{"compound": "BiInCs₂I₆", "space_group": "R-3", "system": "(10-10) slab, thickness t = 10.2 Å", "method": "DFT-HSE06", "ionisation energy [eV]": 5.49}
{"compound": "L21 AlFeCo₂", "system": "In atom occupying a Fe lattice site (InFe), 1/8 substitution", "method": "DFT-HSE06", "remark": "doubtful: it includes the strain energy of another functional's geometry", "energy of substitution [eV]": 2.13}
{"compound": "Rh₂Mg₂Sr", "space_group": "I4/mmm", "method": "DFT-PBEsol", "density of states within about 0.4 eV of the Fermi energy [states/eV per atom]": 0.562}
{"compound": "ordered Zr₃In₀.₅Al₀.₅", "space_group": "Pm-3", "system": "Ga atom occupying an Al lattice site (GaAl), 1/4 substitution", "method": "DFT-HSE06", "energy of substitution [eV]": -0.24}